Calculated properties

r²SCAN gives K2PtF6 (space group P-3m1) (remark: without LO-TO splitting) a maximum zone-center phonon frequency (no LO-TO splitting) of 594 cm⁻¹.

r²SCAN predicts that Bi2(SO4)3 (space group R-3c) (remark: has imaginary modes; without LO-TO splitting) has a maximum zone-center phonon frequency (no LO-TO splitting) of 1221 cm⁻¹.